[HSE06] CuAgAs2O4 in P1, no. 1 (remark: doubtful: it includes the strain energy of another functional's geometry): energy of mixing ΔE_mix (reference states: CuAsO2 and AgAsO2, both in space group C2) = 20.30 meV atom⁻¹